We ran r²SCAN+rVV10 on the etch step (*Si)(*SiH)2SiH + NH3(g) → (*Si)(*SiH)SiH(NH2) + *SiH2 (NH3 breaking the Si-Si chain bond) on Si(110), with one H on each top Si atom (1.25 nm² cell) and found that its Si-N distance at the transition state (a bond that the reaction forms) is 1.82 Å, its Si-H distance at the transition state (a bond that the reaction forms) is 1.81 Å, its scissile N–H bond length in the transition structure is 1.25 angstrom, its TS bond distance of the Si–Si bond cleaved in the reaction is 3.47 angstrom and its lower bound on the imaginary frequency of the transition state is 934 1/cm.